Computed values

1. C22H20Ag2F6N4O6S2 (space group P-1, No. 2): r2SCAN+rVV10 interlayer binding energy without relaxation of the isolated layer 20.6 meV Å⁻², interlayer d-spacing of the bulk 7.03 Å, minimum interatomic separation between neighbouring layers 2.42 Å
2. In2SnSe3 (space group P21/m): r2SCAN+rVV10 interlayer binding energy without relaxation of the isolated layer 33.5 meV Å⁻², interlayer d-spacing of the bulk 6.51 Å, minimum interatomic separation between neighbouring layers 3.43 Å
3. CsN2H5S2O6 (space group P212121): r2SCAN+rVV10 interlayer binding energy without relaxation of the isolated layer 55.1 meV Å⁻², interlayer d-spacing of the bulk 12.18 Å, minimum interatomic separation between neighbouring layers 1.77 Å
4. C4H8Li2O8 (space group P-1): r2SCAN+rVV10 interlayer binding energy without relaxation of the isolated layer 124.8 meV Å⁻², interlayer d-spacing of the bulk 8.64 Å, minimum interatomic separation between neighbouring layers 1.60 Å
5. AgPdBr3 (space group P-1, No. 2): r2SCAN+rVV10 interlayer binding energy without relaxation of the isolated layer 15.1 meV Å⁻², interlayer d-spacing of the bulk 6.28 Å, minimum interatomic separation between neighbouring layers 3.62 Å
6. HfNb2Te6 (space group C2/m, No. 12): r2SCAN+rVV10 interlayer binding energy without relaxation of the isolated layer 25.6 meV Å⁻², interlayer d-spacing of the bulk 6.70 Å, minimum interatomic separation between neighbouring layers 3.66 Å
7. C15H10CsNO4 (space group P21): r2SCAN+rVV10 interlayer binding energy without relaxation of the isolated layer 45.6 meV Å⁻², interlayer d-spacing of the bulk 11.19 Å, minimum interatomic separation between neighbouring layers 2.15 Å
8. Li(XeF2)3(AsF6) (space group P21): r2SCAN+rVV10 interlayer binding energy without relaxation of the isolated layer 65.4 meV Å⁻², interlayer d-spacing of the bulk 6.49 Å, minimum interatomic separation between neighbouring layers 2.97 Å
9. Tl2SnIBrCl2 (space group I4mm): r2SCAN+rVV10 interlayer binding energy without relaxation of the isolated layer 166.5 meV Å⁻², interlayer d-spacing of the bulk 8.53 Å, minimum interatomic separation between neighbouring layers 3.41 Å
10. Na2Sb5O3(SCN)2F9 (space group P-1, No. 2): r2SCAN+rVV10 interlayer binding energy without relaxation of the isolated layer 28.0 meV Å⁻², interlayer d-spacing of the bulk 12.40 Å, minimum interatomic separation between neighbouring layers 3.38 Å
11. AgVO3·H2O (space group Pnma, No. 62): r2SCAN+rVV10 interlayer binding energy without relaxation of the isolated layer 96.8 meV Å⁻², interlayer d-spacing of the bulk 7.69 Å, minimum interatomic separation between neighbouring layers 1.72 Å
12. InGa2PaBr8 (space group P2/m, No. 10): r2SCAN+rVV10 interlayer binding energy without relaxation of the isolated layer 12.3 meV Å⁻², interlayer d-spacing of the bulk 4.89 Å, minimum interatomic separation between neighbouring layers 3.19 Å
13. Sb2O2(CO3) (space group Cm, No. 8): r2SCAN+rVV10 interlayer binding energy without relaxation of the isolated layer 99.2 meV Å⁻², interlayer d-spacing of the bulk 3.25 Å, minimum interatomic separation between neighbouring layers 2.75 Å
14. CrV2Te6 (space group C2/m, No. 12): r2SCAN+rVV10 interlayer binding energy without relaxation of the isolated layer 28.4 meV Å⁻², interlayer d-spacing of the bulk 6.31 Å, minimum interatomic separation between neighbouring layers 3.70 Å
15. KTe2F9 (space group P-1, No. 2): r2SCAN+rVV10 interlayer binding energy without relaxation of the isolated layer 40.0 meV Å⁻², interlayer d-spacing of the bulk 8.78 Å, minimum interatomic separation between neighbouring layers 2.49 Å
16. Bi(N3)3 (bismuth triazide) (space group P-1, No. 2): r2SCAN+rVV10 interlayer binding energy without relaxation of the isolated layer 30.8 meV Å⁻², interlayer d-spacing of the bulk 6.63 Å, minimum interatomic separation between neighbouring layers 2.85 Å